[HSE06 on r2SCAN geometries] amorphous Ga-Zn oxide (Ga:Zn = 1:1), O atom (bonded to 2 Ga and 2 Zn; 2.90 Å from the defect) at an O vacancy holding one H (charge -1; as H on metal; the missing O was bonded to 1 Ga and 2 Zn; nearest metals Zn at 1.5 Å, Zn at 2.1 Å, Ga at 2.7 Å, Ga at 2.9 Å and Ga at 3.4 Å) (remark: such values missed their lab check; a learned potential made the glass; metals trap two of the electrons): oxygen-17 quadrupolar coupling C_Q = 3.56 MHz
[PBEsol on HSE06 geometries] cubic Y2O3, Ge_Y-Ge_Y complex, charge +1, spin 1/2, on the Y site with 6 O at a mean 2.28 Å and the Y site with 6 O at a mean 2.28 Å, about C1 symmetry, nucleus: Y with 6 O at 2.22 to 2.48 Å, 3.69 Å from the atom with the most spin (remark: this charge is never the stable one; the isotropic part lacks core polarization): isotropic HFCC of ⁸⁹Y = -9.01 MHz, anisotropic ⁸⁹Y hyperfine parameter b (A∥ = a + 2b) = -0.82 MHz
[PBEsol] adsorbed Zn cluster of size n = 3 on an isolated MoS2 monolayer with a 1/16 fraction of S vacancies in its top S plane, without surface reaction (remark: the same calculation in r2SCAN+rVV10 missed its lab check; only one of the forms has an atom in the vacancy; the flat form isn't level): E(heaped or upright) − E(flat-lying) = -1.28 eV
[rev-vdW-DF2] adsorbate-free Ir(111), band of the Si-H stretch of SiH bonded to three Ir (one mode per cell) at the reacting site after the step SiH2Cl* → SiH2* + Cl* (earlier: SiH2Cl2 dissociates at its bond to Cl), simulation cell of 1.0 nm² (remark: not checked against measurements; one H had left the Si atom beforehand, which the equation doesn't show; the product may have lower forms): integrated IR absorption intensity per cell, polarised along the surface normal = 23 km/mol